Computed values

[PBE] Hf3NbN4 [P2/m]: density = 12.40 g/cm³, mean distance to the nearest neighbour = 2.238 Å
[PBEsol] Cr2TiZrN4 [P2/m, #10]: density = 6.543 g/cm³, mean distance to the nearest neighbour = 2.082 Å, lattice constant a = 4.998 Å, lattice constant b = 3.065 Å, lattice constant c = 5.298 Å, β of the conventional cell = 110.7 °
[PBE] In5B2P4As3 [R3m, #160]: density = 4.779 g/cm³, mean distance to the nearest neighbour = 2.382 Å, lattice constant a = 4.021 Å, lattice constant c = 70.30 Å, mean distance from the B site to its 4 nearest neighbours = 2.308 Å
[PBE] bcc titanium: density = 4.620 g/cm³, mean distance to the nearest neighbour = 2.817 Å, lattice constant a = 3.253 Å, mean distance from the Ti site to its 8 nearest neighbours = 2.817 Å; vs experimental value: density = 4.32 g/cm³ (β, high-temperature phase, measurement temperature unclear), a = 3.307 Å (β (bcc), above 900 °C)